Sr2AlInSn2 (P63mc) by r2SCAN meta-GGA → alloy formation enthalpy from the P63/mmc parent compounds SrInSn and SrAlSn 9.08 meV/atom